Simulation summary

POCl₃ in Pmn2₁ (pressure: 1.5 GPa) was studied in HSE06+D3, where its onset of strong absorption (10 per μm) equals 7.229 eV, its reflectance at 589 nm equals 6.066 %, its refractive index at 589 nm equals 1.654, its extinction coefficient at 589 nm equals 0.000, its refractive index at 193 nm equals 1.966 and its extinction coefficient at 193 nm equals 0.008.
YInS₃ in Cmc2₁ was studied in HSE06+D3(BJ), where its onset of strong absorption (10 per μm) equals 3.863 eV, its reflectance at 589 nm equals 17.55 %, its refractive index at 589 nm equals 2.442, its extinction coefficient at 589 nm equals 0.000, its refractive index at 193 nm equals 2.206 and its extinction coefficient at 193 nm equals 1.383.
Within HSE06+D3(BJ), sulfur(VI) oxide (SO₃) in P2₁/c ((001) in-plane biaxial strain of +3%, no out-of-plane cell relaxation) is found to have an onset of strong absorption (10 per μm) of 8.266 eV, a reflectance at 589 nm of 5.438 %, a refractive index at 589 nm of 1.608, an extinction coefficient at 589 nm of 0.000, a refractive index at 193 nm of 1.778 and an extinction coefficient at 193 nm of 0.000.
Within DSH, Rb2LiAlH6 in Fm-3m is found to have an onset of strong absorption (10 per μm) of 6.903 eV, a reflectance at 589 nm of 7.693 %, a refractive index at 589 nm of 1.768, an extinction coefficient at 589 nm of 0.000, a refractive index at 193 nm of 2.404 and an extinction coefficient at 193 nm of 0.013.